Calculated properties

According to r²SCAN+rVV10, the reaction C2H5* → C2H5(g) (desorption of a radical) at a surface As atom on otherwise pristine GaAs(001)-(2×4)β2 (a neighbouring As bears nothing, the dimer is a top one, 2.55 nm² cell) has a length of the As-C bond before it breaks of 1.97 Å.